Al₂GaO₆Y (R32), R32 ordered phase, 0% dissimilar pairs / r2SCAN meta-GGA (remark: doubtful: it includes the strain energy of another functional's geometry) / energy relative to the R32 order with 100% unlike pairs -76.36 meV/atom